When MnNiPdAl (F4̄3m) is calculated with DFT-r2SCAN, the formation energy per atom is -0.56 eV per atom.